Calculated properties

Ta2NbSe12I (P-421c) / DFT-HSE06 (remark: doubtful: it includes the strain energy of another functional's geometry) / energy of mixing from Nb3Se12I and Ta3Se12I in the P4/mnc structure -6.902 meV/atom